Computed values

- reaction Ru(CH3)Cp(CO)2* + O* → Ru(CH3)Cp(CO)* + CO2* on Ru(0001): r2SCAN+rVV10//rev-vdW-DF2 (remark: this method puts whole depositions too far uphill) energy change of the surface reaction, each species adsorbed on its own 0.87 eV